First-principles data

compound, symmetry, system, theory, result, expt.
orthorhombic MoTiN, Imma, -, PBEsol, lattice constant a 4.143 Å; lattice constant b 4.254 Å; lattice constant c 8.028 Å; density 7.409 g/cm³; mean distance to the nearest neighbour 2.024 Å; shortest distance between two atoms 1.990 Å, -
orthorhombic SnZrHf₂O₈, Pmmm, "Nb replacing Hf (Nb_Hf) (site 1 of 2), site fraction 1/4", r²SCAN, lattice constant a 3.221 Å; lattice constant b 6.780 Å; lattice constant c 6.834 Å; mean distance from the doped site to its 6 nearest neighbours 2.071 Å; change in volume per atom -0.306 %, -
hexagonal K₃B₂Ta₃O₁₂, P6̄2m, -, PBEsol, lattice constant a 8.806 Å; lattice constant c 3.905 Å, "a = 8.782, c = 3.899 Å (single crystal, 298 K, X-ray diffraction)"
KCrAs2S7, C2, "Br substituting for S (site 1 of 4), 1 in 21", PBEsol, lattice constant a 8.991 Å; lattice constant b 9.767 Å; lattice constant c 6.398 Å; mean distance from the doped site to its 2 nearest neighbours 2.752 Å; change in volume per atom 1.754 %, -
trigonal NiCo₂Si₆, P3̄m1, "Al replacing Ni (Al_Ni), site fraction 1/4", PBEsol, lattice constant a 3.798 Å; lattice constant c 9.313 Å; mean distance from the doped site to its 8 nearest neighbours 2.488 Å; change in volume per atom 2.575 %, -
trigonal ordered MoS₁.₂₅Se₀.₇₅, P3m1, "As replacing S (As_S) (site 3 of 5), 20% As doping", r²SCAN+D3(BJ), lattice constant a 3.230 Å; lattice constant c 24.95 Å; mean distance from the doped site to its 3 nearest neighbours 2.560 Å; change in volume per atom -0.135 %, -
orthorhombic Sn₃HfO₈, Cmmm, "Bi replacing Sn (Bi_Sn) (site 1 of 2), site fraction 1/6", r²SCAN, lattice constant a 6.823 Å; lattice constant b 6.825 Å; lattice constant c 6.512 Å; mean distance from the doped site to its 6 nearest neighbours 2.210 Å; change in volume per atom 3.294 %, -
tetragonal ordered Hf₀.₈Ti₀.₂N, I4/mmm, "Nb replacing Hf (Nb_Hf) (site 2 of 2), site fraction 1/20", PBEsol, lattice constant a 3.148 Å; lattice constant c 22.26 Å; mean distance from the doped site to its 6 nearest neighbours 2.243 Å; change in volume per atom -0.299 %, -
CoCu3, Cmcm, "Au substituting for Cu (next to 2 Co and 10 Cu), 8.33% Au", PBEsol, lattice constant a 7.319 Å; lattice constant b 7.134 Å; lattice constant c 3.536 Å; mean distance from the doped site to its 12 nearest neighbours 2.593 Å; change in volume per atom 3.736 %, -
triclinic AlGa₂Li₂Ge, P1, "Zn replacing Ga (Zn_Ga) (site 3 of 4), site fraction 1/8", PBEsol, lattice constant a 4.222 Å; lattice constant b 7.424 Å; lattice constant c 7.863 Å; mean distance from the doped site to its 7 nearest neighbours 2.615 Å; change in volume per atom -0.707 %, -
orthorhombic AlRe₃, Cmcm, "C replacing Al (C_Al), site fraction 1/6", r²SCAN, lattice constant a 2.851 Å; lattice constant b 10.56 Å; lattice constant c 7.524 Å; mean distance from the doped site to its 10 nearest neighbours 2.538 Å; change in volume per atom -3.526 %, -
orthorhombic TaSi₃C₃Sn, Pmm2, -, PBE, lattice constant a 3.053 Å; lattice constant b 7.790 Å; lattice constant c 5.006 Å, -
rhombohedral Ga₂CaSb₂, R3̄m, -, PBE, lattice constant a 4.350 Å; lattice constant c 26.37 Å; density 4.877 g/cm³; mean distance to the nearest neighbour 2.739 Å; shortest distance between two atoms 2.484 Å, -
NbMo2Al, Ama2, -, PBEsol, lattice constant a 4.997 Å; lattice constant b 7.057 Å; lattice constant c 7.068 Å, -
rhombohedral ordered Sn₀.₂Si₀.₈C, R3m, -, PBEsol, lattice constant a 3.179 Å; lattice constant c 39.09 Å; density 4.237 g/cm³; mean distance to the nearest neighbour 1.900 Å; mean distance from Sn to its 4 nearest neighbours 2.087 Å, -
trigonal MoW₃S₇Se, P3m1, "Sb replacing S (Sb_S) (site 3 of 7), 4.76% Sb doping", r²SCAN+D3(BJ), lattice constant a 3.196 Å; lattice constant c 25.11 Å; mean distance from the doped site to its 3 nearest neighbours 2.750 Å; change in volume per atom 1.492 %, -
rhombohedral W₂Hf₂C₃, R3̄m, "N replacing C (N_C) (next to 3 Hf and 3 W), site fraction 1/12", PBE, lattice constant a 3.169 Å; lattice constant c 30.82 Å; mean distance from the doped site to its 6 nearest neighbours 2.234 Å; change in volume per atom -0.188 %, -
trigonal ordered Hf₀.₅Zr₀.₅Se₂, P3̄m1, "Sb replacing Se (Sb_Se) (next to 3 Hf), site fraction 1/16", PBE+D3(BJ), lattice constant a 3.720 Å; lattice constant c 12.16 Å; mean distance from the doped site to its 3 nearest neighbours 2.915 Å; change in volume per atom -0.260 %, -
Li2SrHfGe2, P-62m, "Bi substituting for Ge (next to 6 Li), 1 in 12", PBE, lattice constant a 6.929 Å; lattice constant c 8.972 Å; mean distance from the doped site to its 6 nearest neighbours 2.802 Å; change in volume per atom 1.308 %, -
ordered AlTe₀.₅Se₀.₅, -, freestanding sheet, r²SCAN, lattice constant a 3.929 Å; mean distance to the nearest neighbour 2.553 Å; height between the outermost atoms 4.968 Å; mean distance from Se to its 3 nearest neighbours 2.503 Å, -
rhombohedral ordered Hg₀.₅Zn₀.₅Se, R3m, "Ga replacing Hg (Ga_Hg), site fraction 1/7", PBE, lattice constant a 4.205 Å; lattice constant c 20.97 Å; mean distance from the doped site to its 4 nearest neighbours 2.484 Å; change in volume per atom -1.174 %, -
tetragonal TaVC₂, P4/mmm, -, PBEsol, lattice constant a 3.053 Å; lattice constant c 4.302 Å, -
orthorhombic AlB₂N₂P, Imm2, -, PBEsol, lattice constant a 2.662 Å; lattice constant b 2.928 Å; lattice constant c 13.91 Å, -
Cd4Se2STe, Pmm2, "P substituting for Se, 25% P", r²SCAN, lattice constant a 4.285 Å; lattice constant b 8.669 Å; lattice constant c 6.224 Å; mean distance from the doped site to its 4 nearest neighbours 2.508 Å; change in volume per atom -1.767 %, -